Relaxed structures from a DFT study of Zr on Al's site near the interface of amorphous ZrO2 on amorphous Al2O3

They can include metastable forms and reference structures, such as a clean host or a free molecule. Learned potentials proposed many of the starting structures, and made any amorphous part.

A periodic cell (Al51O158Zr41, charge -1), relaxed in r2SCAN:
250
Lattice="11 0 0 0 11 0 0 0 23.5601" pbc="T T T"
Al 3.281 7.131 0.114
O 0.709 4.503 0.155
Zr 0.032 6.552 0.183
Zr 4.646 2.225 0.424
Zr 1.104 9.458 0.375
O 9.603 3.097 0.515
O 7.071 7.252 0.507
O 2.309 0.136 0.576
O 3.733 5.407 0.574
Zr 8.133 1.771 0.812
O 10.078 8.275 1.056
Zr 8.022 8.918 1.067
Zr 4.466 9.972 1.074
O 1.672 7.56 1.271
O 8.611 10.916 1.358
O 4.376 7.764 1.45
O 7.435 4.989 1.599
O 0.838 1.937 1.667
O 6.3 9.817 1.784
Zr 5.355 5.774 1.889
O 4.321 1.044 1.996
O 4.991 3.643 1.993
O 10.211 5.855 2.124
Zr 10.984 3.803 2.166
O 0.725 9.83 2.377
O 6.934 1.591 2.532
O 3.306 9.851 2.748
Zr 2.053 0.585 2.773
O 1.607 4.321 3.063
Zr 10.623 8.077 3.065
O 8.47 8.954 3.122
Zr 2.988 7.909 3.296
Zr 8.276 5.353 3.41
O 3.944 6.113 3.397
O 6.639 6.727 3.352
Zr 7.38 10.783 3.485
Zr 5.162 2.347 3.575
O 9.468 3.604 3.573
O 1.24 7.105 3.877
O 9.07 0.749 4.128
O 3.269 1.57 4.121
O 6.901 3.92 4.178
O 9.36 6.978 4.391
O 0.944 0.769 4.466
O 5.983 9.546 4.462
Zr 2.647 4.967 4.621
O 4.371 3.844 4.71
Zr 7.416 7.96 4.872
O 6.494 1.373 5.041
Zr 8.313 2.493 4.991
O 10.856 8.988 4.966
O 3.408 8.335 5.245
Zr 10.366 10.869 5.512
O 8.395 9.746 5.616
O 1.75 3.413 5.664
O 7.471 5.984 5.663
Zr 2.305 1.436 5.99
Zr 5.798 4.708 5.967
O 1.549 5.953 6.093
Zr 10.844 7.188 6.087
Zr 4.745 9.484 6.185
O 4.129 0.46 6.319
O 9.946 1.948 6.252
O 10.144 5.206 6.266
O 4.113 5.866 6.399
O 7.601 3.476 6.659
O 6.473 8.332 6.672
O 1.259 10.9 6.778
O 4.809 3.285 7.231
Zr 0.671 4.168 7.241
O 1.073 8.152 7.427
Zr 8.44 5.279 7.497
Zr 5.687 1.459 7.554
Zr 2.854 6.931 7.568
O 9.32 7.391 7.601
Zr 7.778 9.734 7.577
O 9.889 10.486 7.582
O 7.72 0.846 7.668
O 1.5 2.353 7.928
O 6.375 5.334 7.945
O 5.78 10.371 7.946
O 3.684 8.789 8.001
Zr 9.515 1.629 8.259
O 9.846 3.752 8.327
O 1.416 5.611 8.449
Zr 0.711 9.904 8.47
O 3.942 1.058 8.916
Zr 5.05 4.325 9.057
O 6.116 2.523 9.285
O 4.031 6.166 9.407
O 10.992 0.805 9.548
O 8.539 5.678 9.507
O 8.346 9.366 9.498
Zr 4.265 10.096 9.577
O 3.166 3.659 9.735
Zr 2.179 1.818 9.816
Zr 9.398 7.509 9.946
O 2.142 10.485 9.86
O 0.056 8.733 10.036
O 8.813 2.173 10.078
O 5.681 8.544 10.193
O 0.517 3.851 10.384
Zr 2.077 5.331 10.404
O 5.823 0.076 10.643
Zr 9.456 4.088 10.556
O 2.291 7.403 10.693
Zr 4.385 7.368 11.147
Zr 5.569 1.992 11.185
O 5.531 4.153 11.15
O 10.478 6.256 11.226
Zr 7.239 9.737 11.198
Zr 10.175 0.973 11.496
O 3.664 1.673 11.533
O 3.675 9.297 11.491
O 8.25 7.896 11.566
Zr 1.554 9.056 11.634
O 1.256 1.665 11.834
O 8.229 0.368 12.006
O 9.991 2.835 12.181
O 8.205 4.707 12.158
O 5.964 6.619 12.318
O 10.927 10.19 12.3
Al 6.48 4.92 12.386
Zr 0.87 3.815 12.478
O 2.383 5.516 12.525
Al 2.676 1.345 13.011
O 6.476 2.131 12.992
Al 10.377 6.673 12.989
Al 7.314 7.516 13.14
O 6.766 9.234 13.145
O 0.881 7.629 13.24
O 2.089 10.521 13.41
Al 8.139 1.355 13.596
O 10.483 5.018 13.602
O 2.264 3.018 13.776
O 4.172 0.715 13.934
O 9.891 0.815 13.867
Al 2.355 6.674 13.861
O 8.836 6.981 13.919
Al 8.631 4.548 14.043
O 6.758 4.685 14.115
Al 0.321 10.695 14.082
O 3.414 8.142 14.15
Al 5.627 1.516 14.457
O 8.726 2.83 14.511
Al 3.528 10.029 14.457
O 4.389 5.766 14.675
O 7.026 0.444 14.759
O 6.595 7.48 14.946
Al 6.775 9.643 14.894
O 0.931 1.183 15.147
Al 10.308 2.12 15.151
Al 1.764 3.966 15.239
Al 4.775 7.445 15.161
Al 5.492 4.61 15.32
O 1.943 5.763 15.366
O 5.067 9.516 15.441
O 10.818 9.662 15.424
O 5.313 2.83 15.585
O 0.055 3.701 15.706
Al 8.325 7.268 15.826
O 8.229 9.177 15.802
O 8.574 5.206 15.898
O 2.971 10.673 16.027
Al 2.212 1.228 16.354
O 2.667 3.054 16.37
O 10.083 7.077 16.377
O 9.665 1.186 16.512
Al 9.321 10.391 16.545
Al 10.355 5.202 16.611
Al 0.099 8.467 16.706
O 4.244 7.285 16.87
O 5.89 4.899 17.081
Al 2.374 6.264 17.1
Al 4.352 10.247 17.164
Al 5.55 2.395 17.339
O 5.253 0.724 17.389
O 1.663 7.927 17.373
O 7.29 2.87 17.541
Al 7.71 4.746 17.461
O 0.797 5.505 17.612
O 7.447 7.049 17.563
Al 8.528 1.651 17.738
O 10.359 9.694 17.839
O 8.016 10.975 17.802
Al 5.687 7.537 17.893
O 2.434 1.452 18.064
Al 2.614 3.293 18.138
O 9.616 4.405 18.114
O 5.607 9.276 18.093
O 3.239 5.128 18.205
O 3.055 10.029 18.474
O 4.469 3.101 18.654
Al 4.979 4.944 18.682
Al 2.16 8.638 18.913
Al 6.906 10.182 18.866
O 1.157 3.507 19.192
Al 0.15 5.028 19.244
O 7.612 5.092 19.241
O 9.156 2.033 19.316
O 5.396 6.588 19.338
Al 8.024 6.923 19.41
Al 2.691 0.441 19.545
Al 10.692 10.345 19.452
Al 8.802 3.816 19.75
O 9.751 6.835 19.67
O 7.676 8.793 19.659
O 0.863 0.569 19.865
O 0.694 8.955 19.86
O 6.681 0.38 20.246
O 1.122 6.198 20.226
O 3.062 7.875 20.191
Al 0.989 2.266 20.433
O 2.754 1.986 20.516
O 5.339 4.439 20.488
Al 3.99 3.195 20.634
Al 0.014 7.524 20.623
O 9.422 10.752 20.577
Al 8.242 1.253 20.686
O 10.218 4.222 20.753
O 3.74 10.602 20.838
O 7.794 3.009 21.005
Al 2.702 6.274 21.03
Al 5.743 6.087 21.186
O 7.306 6.928 21.178
O 2.987 4.499 21.389
Al 7.275 8.662 21.38
Al 3.982 8.83 21.412
Al 5.294 0.241 21.465
O 5.078 2.197 21.624
O 5.686 9.331 21.678
Al 6.385 3.457 21.858
O 4.341 6.936 21.957
O 0.432 2.409 22.125
O 0.07 8.061 22.323
Al 9.494 10.626 22.338
O 8.427 1.01 22.466
Al 10.325 3.854 22.556
O 6.383 5.065 22.606
O 8.394 9.271 22.592
O 1.955 6.339 22.682
O 9.405 5.507 22.958
Al 2.479 4.534 23.148
O 3.122 8.911 23.062
O 0.039 10.955 23.074
O 5.128 0.317 23.247
Al 1.255 1.523 23.504
O 6.584 2.709 23.512
O 2.757 2.76 23.463
Al 7.736 5.717 23.527

A periodic cell (Al51O158Zr41, charge -1), relaxed in r2SCAN:
250
Lattice="11 0 0 0 11 0 0 0 23.5601" pbc="T T T"
Al 7.739 5.67 0.03
Al 3.259 7.121 0.018
O 0.707 4.489 0.111
Zr 0.014 6.539 0.132
Zr 4.599 2.3 0.43
Zr 1.092 9.443 0.392
O 9.624 3.062 0.504
O 3.711 5.387 0.477
O 2.298 0.126 0.582
O 7.116 7.218 0.591
Zr 8.104 1.801 0.832
Zr 4.462 9.982 0.978
O 10.105 8.27 1.058
Zr 8.058 8.911 1.06
O 1.684 7.501 1.192
O 4.37 7.767 1.34
O 8.589 10.942 1.412
O 7.442 4.923 1.637
O 0.865 1.919 1.673
O 6.297 9.815 1.721
Zr 5.321 5.806 1.878
O 4.309 1.12 1.992
O 4.995 3.701 1.998
O 10.252 5.838 2.095
Zr 10.99 3.785 2.156
O 0.843 9.683 2.431
O 6.93 1.613 2.576
O 3.39 9.882 2.675
Zr 2.134 0.599 2.799
O 1.587 4.247 3.109
Zr 10.638 7.944 3.08
O 8.472 8.901 3.123
Zr 2.923 7.94 3.183
O 3.874 6.151 3.304
O 6.589 6.6 3.444
Zr 7.339 10.754 3.425
Zr 8.236 5.255 3.479
Zr 5.165 2.432 3.607
O 9.482 3.519 3.567
O 1.263 6.938 3.861
O 3.302 1.648 4.145
O 9.021 0.582 4.271
O 6.953 3.837 4.313
O 9.386 6.871 4.399
O 1.035 0.662 4.504
O 6.121 9.502 4.513
O 4.404 4.022 4.636
Zr 2.6 5.028 4.612
Zr 7.476 7.902 4.911
O 10.965 8.852 4.976
O 6.482 1.373 5.104
Zr 8.387 2.405 5.055
O 3.402 8.378 5.058
Zr 10.451 10.725 5.551
O 1.93 3.376 5.705
O 7.561 5.883 5.735
O 8.591 9.428 5.771
Zr 5.733 4.863 6.005
O 4.202 0.234 6.065
Zr 2.394 1.323 6.07
Zr 10.869 7.076 6.143
O 1.592 5.914 6.238
Zr 4.716 9.273 6.229
O 10.122 1.845 6.266
O 10.204 5.074 6.306
O 4.153 5.996 6.519
O 6.505 8.202 6.705
O 7.967 3.248 6.835
O 1.316 10.743 6.788
O 4.925 3.209 7.058
Zr 5.719 1.296 7.226
Zr 0.768 4.058 7.245
O 7.777 0.707 7.532
O 1.064 8.027 7.545
Zr 8.53 5.124 7.59
Zr 7.802 9.615 7.627
O 9.921 10.456 7.619
O 9.418 7.193 7.722
O 1.482 2.215 7.888
Zr 2.815 6.854 7.893
O 5.805 10.301 7.915
O 6.48 5.157 7.965
O 3.745 8.681 8.05
Zr 9.489 1.626 8.182
O 3.786 0.913 8.433
O 10.064 3.654 8.519
Zr 0.7 9.819 8.479
O 1.504 5.315 8.627
O 6.153 2.221 9.04
Zr 5.176 4.011 9.025
O 4.239 5.901 9.473
O 8.431 9.162 9.521
O 10.881 0.77 9.604
O 8.655 5.494 9.634
Zr 4.371 10.266 9.638
Zr 2.272 1.656 9.736
O 3.331 3.448 9.722
O 2.118 10.376 9.777
Zr 9.495 7.345 9.97
O 0.085 8.605 10.105
O 8.703 2.215 10.173
O 2.378 7.265 10.25
O 5.829 8.561 10.281
O 6.189 0.028 10.455
Zr 2.347 5.066 10.55
O 0.857 3.575 10.671
Zr 9.786 4.048 10.72
Zr 6.803 1.866 10.927
O 3.866 0.912 10.966
O 5.929 3.856 10.964
Zr 4.485 7.231 11.039
Zr 7.316 9.532 11.235
O 10.643 5.946 11.27
O 3.64 9.107 11.387
Zr 1.597 8.849 11.537
Zr 10.267 0.831 11.565
O 8.517 7.786 11.667
O 1.542 1.258 11.794
O 8.212 0.437 11.998
O 6.236 6.464 12.208
O 10.339 2.67 12.318
O 8.332 4.364 12.265
Al 6.588 4.73 12.309
O 3.373 5.95 12.262
O 0.001 10.12 12.36
Al 3.164 0.652 12.57
Zr 1.434 3.107 12.707
O 6.461 2.103 12.955
Al 10.829 6.266 13.002
O 1.187 7.438 13.015
Al 7.574 7.283 13.159
O 7.043 9.053 13.225
O 4.687 10.974 13.37
O 2.204 10.284 13.46
O 0.841 4.875 13.641
Al 8.046 1.316 13.702
O 3.287 2.059 13.761
O 9.154 6.276 13.796
Al 2.807 6.591 13.811
O 9.773 0.671 13.999
O 6.615 4.553 14.101
O 3.745 8.102 14.087
Al 0.415 10.698 14.094
Al 5.315 1.455 14.174
Al 8.415 4.528 14.22
Al 3.756 9.864 14.387
O 8.654 2.802 14.533
O 4.348 5.757 14.736
O 6.89 0.496 14.807
O 0.945 1.409 14.873
O 6.793 7.233 14.925
Al 6.837 9.736 14.851
Al 10.253 2.149 15.108
Al 4.971 7.408 15.212
Al 5.332 4.461 15.3
O 1.984 6.308 15.372
Al 1.216 4.705 15.49
O 10.922 9.685 15.463
O 5.143 2.659 15.615
O 10.62 3.929 15.642
O 5.248 9.355 15.584
O 3.455 0.067 15.722
Al 2.553 1.671 15.677
O 8.24 9.21 15.817
O 2.412 3.525 16.003
O 8.355 5.25 16.082
Al 8.159 7.371 16.125
O 9.927 7.131 16.492
Al 9.337 10.461 16.547
O 9.746 1.255 16.565
Al 10.08 5.297 16.748
Al 0.057 8.483 16.749
O 4.229 7.314 16.88
O 5.755 4.881 17.044
Al 2.5 6.493 17.072
Al 4.398 10.364 17.121
O 0.821 5.437 17.309
Al 5.522 2.341 17.366
O 7.252 2.881 17.512
Al 7.471 4.695 17.513
O 1.572 7.965 17.502
O 2.635 1.675 17.57
Al 8.546 1.707 17.746
O 7.257 7.225 17.674
O 8.018 0.042 17.785
O 5.418 0.677 17.768
O 10.298 9.697 17.85
Al 2.567 3.453 17.852
Al 5.532 7.663 18.033
O 3.18 5.224 18.156
O 5.416 9.349 18.244
O 2.909 10.164 18.19
O 9.707 4.506 18.274
O 4.437 3.19 18.582
Al 4.891 4.99 18.669
Al 6.725 10.418 18.813
Al 2.117 8.819 18.931
O 1.212 3.526 19.048
Al 2.674 0.648 19.15
Al 0.248 4.996 19.166
O 7.594 5.171 19.219
O 9.091 2.152 19.329
O 5.27 6.598 19.368
Al 7.939 7.099 19.439
Al 10.668 10.454 19.402
O 0.848 0.737 19.498
O 9.645 7.07 19.679
O 7.537 8.988 19.651
Al 8.833 3.941 19.813
O 0.689 9.116 19.923
O 1.094 6.306 20.048
O 3.043 7.97 20.121
O 6.671 0.507 20.306
O 2.753 2.009 20.32
Al 0.991 2.321 20.341
Al 3.962 3.231 20.535
O 5.336 4.466 20.47
Al 10.983 7.624 20.579
O 3.734 10.657 20.623
O 9.469 10.89 20.585
Al 8.239 1.348 20.727
O 10.334 4.255 20.751
Al 2.668 6.331 20.93
O 7.858 3.135 21.103
O 7.201 7.058 21.142
Al 5.699 6.125 21.194
O 2.922 4.526 21.26
Al 5.203 0.347 21.416
Al 7.188 8.804 21.361
Al 3.922 8.94 21.351
O 5.028 2.273 21.585
O 5.6 9.421 21.755
Al 6.356 3.504 21.857
O 4.273 6.963 21.901
O 0.44 2.36 22.055
O 0.037 8.066 22.301
Al 9.485 10.666 22.332
O 8.413 1.042 22.498
Al 10.337 3.824 22.545
O 6.374 5.12 22.607
O 1.905 6.335 22.572
O 8.364 9.321 22.579
O 9.377 5.47 22.943
Al 2.451 4.541 23.047
O 3.055 8.936 22.992
O 0.019 10.954 23.105
O 5.018 0.41 23.2
O 2.72 2.765 23.381
Al 1.243 1.504 23.495
O 6.552 2.728 23.502

A periodic cell (Al51O158Zr41, net moment 1 μB), relaxed in r2SCAN:
250
Lattice="11 0 0 0 11 0 0 0 23.5601" pbc="T T T"
Al 7.722 5.68 0.028
Al 3.246 7.133 0.037
O 0.688 4.502 0.117
Zr 0 6.549 0.139
Zr 4.59 2.297 0.433
Zr 1.078 9.454 0.392
O 9.603 3.076 0.511
O 3.701 5.404 0.496
O 2.285 0.137 0.585
O 7.081 7.22 0.596
Zr 8.095 1.8 0.836
Zr 4.449 9.989 0.999
O 10.084 8.278 1.054
Zr 8.036 8.911 1.058
O 1.663 7.515 1.21
O 4.353 7.782 1.359
O 8.574 10.939 1.419
O 7.428 4.931 1.636
O 0.84 1.924 1.675
O 6.285 9.818 1.734
Zr 5.315 5.818 1.878
O 4.31 1.114 1.995
O 4.984 3.705 2.002
Zr 10.974 3.791 2.148
O 10.222 5.849 2.103
O 0.815 9.703 2.426
O 6.932 1.619 2.59
O 3.367 9.889 2.694
Zr 2.116 0.608 2.792
O 1.596 4.272 3.055
Zr 10.615 7.964 3.07
O 8.465 8.902 3.121
Zr 2.907 7.949 3.199
O 3.87 6.165 3.313
Zr 7.341 10.755 3.426
Zr 8.235 5.268 3.463
O 6.588 6.607 3.45
Zr 5.16 2.438 3.603
O 9.476 3.532 3.57
O 1.238 6.953 3.872
O 3.287 1.665 4.129
O 9.017 0.604 4.272
O 6.95 3.856 4.317
O 9.37 6.883 4.406
O 1.026 0.668 4.499
O 6.104 9.508 4.509
Zr 2.593 5.02 4.574
O 4.398 4.018 4.654
Zr 7.461 7.903 4.915
Zr 8.378 2.425 5.045
O 10.949 8.87 4.971
O 6.471 1.395 5.116
O 3.38 8.379 5.086
Zr 10.444 10.738 5.537
O 1.876 3.378 5.646
O 7.54 5.897 5.773
O 8.568 9.452 5.753
Zr 2.389 1.345 6.043
Zr 5.73 4.851 6.028
O 4.198 0.257 6.054
Zr 10.87 7.077 6.108
O 1.592 5.907 6.206
Zr 4.718 9.299 6.209
O 10.135 1.876 6.258
O 10.188 5.087 6.297
O 4.173 6.017 6.505
O 6.499 8.222 6.709
O 7.959 3.256 6.838
O 1.317 10.773 6.79
O 4.87 3.213 7.094
Zr 5.713 1.309 7.216
Zr 0.763 4.072 7.201
O 7.776 0.72 7.521
O 1.068 8.029 7.51
Zr 8.514 5.14 7.594
Zr 7.8 9.629 7.614
O 9.918 10.46 7.6
O 9.425 7.197 7.723
Zr 2.835 6.886 7.825
O 1.537 2.271 7.863
O 5.803 10.325 7.913
O 6.46 5.126 8.01
O 3.756 8.695 8.039
Zr 9.483 1.641 8.149
O 3.786 0.92 8.431
O 10.074 3.673 8.508
Zr 0.703 9.811 8.45
O 1.562 5.323 8.587
O 6.15 2.216 9.043
Zr 5.128 3.987 9.059
O 10.912 0.788 9.539
O 4.188 5.893 9.476
O 8.446 9.168 9.508
O 8.671 5.502 9.646
Zr 4.377 10.264 9.635
Zr 2.274 1.64 9.69
O 2.122 10.345 9.766
O 3.303 3.458 9.903
Zr 9.509 7.363 9.952
O 0.087 8.618 10.098
O 8.739 2.219 10.164
O 2.367 7.308 10.218
O 5.846 8.549 10.251
O 6.191 0.024 10.48
Zr 2.258 5.18 10.52
O 0.866 3.594 10.639
Zr 9.787 4.051 10.698
O 3.853 0.872 10.943
Zr 6.842 1.861 10.906
O 5.962 3.844 10.964
Zr 4.513 7.239 11.021
Zr 7.343 9.533 11.219
O 10.713 5.937 11.253
O 3.67 9.085 11.406
Zr 10.329 0.824 11.502
Zr 1.61 8.88 11.525
O 1.49 1.242 11.707
O 8.533 7.784 11.66
O 8.269 0.413 11.962
O 8.364 4.379 12.249
O 3.343 5.949 12.228
O 6.242 6.47 12.193
O 10.354 2.657 12.331
Al 6.618 4.739 12.29
O 0.001 10.109 12.345
Al 3.148 0.761 12.552
Zr 1.431 3.126 12.659
O 6.569 2.099 12.94
Al 10.847 6.267 13.001
O 1.198 7.448 13.012
Al 7.581 7.293 13.149
O 7.031 9.064 13.205
O 3.139 2.346 13.394
O 2.206 10.35 13.431
O 4.624 0.15 13.473
Al 8.144 1.297 13.652
O 0.844 4.867 13.656
O 9.162 6.283 13.786
Al 2.811 6.608 13.804
O 9.816 0.666 14.002
O 6.638 4.563 14.081
O 3.716 8.145 14.103
Al 0.417 10.692 14.078
Al 5.54 1.451 14.222
Al 8.437 4.529 14.21
Al 3.72 9.926 14.402
O 8.676 2.8 14.521
O 4.377 5.788 14.694
O 6.996 0.466 14.783
O 0.946 1.427 14.887
O 6.791 7.278 14.922
Al 6.857 9.7 14.858
Al 10.251 2.151 15.13
Al 4.96 7.441 15.206
Al 5.34 4.476 15.265
O 2.024 6.26 15.376
Al 1.248 4.663 15.51
O 10.946 9.689 15.462
O 5.168 2.657 15.557
O 5.23 9.419 15.567
O 10.638 3.912 15.654
O 3.328 0.057 15.783
O 8.263 9.196 15.822
Al 2.373 1.581 15.953
O 2.406 3.448 16.084
O 8.365 5.256 16.066
Al 8.172 7.358 16.124
O 9.942 7.127 16.491
O 9.755 1.251 16.578
Al 9.34 10.46 16.553
Al 10.097 5.293 16.747
Al 0.064 8.486 16.749
O 4.241 7.318 16.875
O 5.748 4.85 17.027
Al 2.504 6.486 17.081
Al 4.367 10.376 17.147
Al 5.523 2.37 17.344
O 0.832 5.427 17.316
O 7.26 2.879 17.49
Al 7.477 4.694 17.498
O 1.58 7.963 17.493
O 5.399 0.702 17.714
O 2.552 1.652 17.728
O 7.257 7.21 17.666
O 8.012 0.037 17.778
Al 8.543 1.702 17.75
Al 2.568 3.46 17.933
O 10.309 9.705 17.851
Al 5.537 7.67 18.035
O 3.185 5.235 18.182
O 5.417 9.361 18.236
O 2.903 10.162 18.248
O 9.695 4.503 18.268
O 4.422 3.185 18.577
Al 4.9 4.988 18.676
Al 6.738 10.403 18.817
Al 2.103 8.799 18.941
O 1.197 3.545 19.097
Al 0.22 5.009 19.191
O 7.573 5.156 19.209
Al 2.667 0.604 19.289
O 9.082 2.146 19.333
O 5.28 6.602 19.369
Al 7.931 7.077 19.439
Al 10.657 10.445 19.422
O 0.837 0.719 19.592
O 7.535 8.968 19.644
O 9.641 7.037 19.673
Al 8.816 3.934 19.811
O 0.671 9.098 19.925
O 1.087 6.308 20.063
O 3.039 7.967 20.133
O 6.658 0.504 20.293
O 2.737 2.023 20.387
Al 0.975 2.329 20.376
O 5.324 4.466 20.471
Al 3.953 3.239 20.573
Al 10.965 7.614 20.587
O 9.437 10.874 20.585
Al 8.225 1.343 20.73
O 3.716 10.665 20.659
O 10.303 4.268 20.759
Al 2.659 6.335 20.948
O 7.844 3.129 21.103
O 7.2 7.045 21.147
Al 5.688 6.125 21.202
O 2.921 4.539 21.288
Al 5.209 0.34 21.429
Al 7.185 8.793 21.358
Al 3.918 8.928 21.369
O 5.029 2.27 21.599
O 5.598 9.423 21.735
Al 6.353 3.502 21.869
O 4.27 6.974 21.914
O 0.414 2.379 22.079
O 0.018 8.068 22.305
Al 9.469 10.662 22.335
O 8.396 1.038 22.501
Al 10.314 3.839 22.552
O 6.358 5.119 22.612
O 1.896 6.349 22.59
O 8.349 9.316 22.582
O 9.361 5.484 22.949
O 3.048 8.943 23.005
Al 2.44 4.552 23.071
O 0.006 10.959 23.101
O 5.019 0.403 23.21
O 2.71 2.776 23.4
Al 1.227 1.515 23.5
O 6.545 2.732 23.515
